Computed values

We ran r²SCAN+rVV10 on Cu self-diffusion in bulk Cu (remark: the same calculation in r2SCAN missed its lab check) and found that its Q = E_f + Em (E_f = 0 if no defect must form) is 2.09 eV.